Computed values

At the HSE06 on r2SCAN geometries level, an O atom (bonded to 3 In and 1 Ga at 1.93 to 2.31 Å) in amorphous InGaZnO4 generated with a cooling rate of 270 K/ps (melt-quench model no. 8, without defects) (remark: such values missed their lab check; a learned potential made the glass) shows an electric quadrupole coupling constant C_Q of the O-17 nucleus of -2.79 MHz.